Task: estimate the WC result for L21-TiNi$_{2}$Al.
Answer: N(E) within ~0.2 eV of E$_{F}$ 0.853 states/eV per atom and mean magnitude of the group velocity on the Fermi surface 3.090 10⁵ m/s

Task: estimate the PBEsol result for tetragonal Fe$_{3}$Co$_{2}$Cu$_{7}$ (space group P$\bar{4}$m2).
Answer: heat of formation 0.17 eV/atom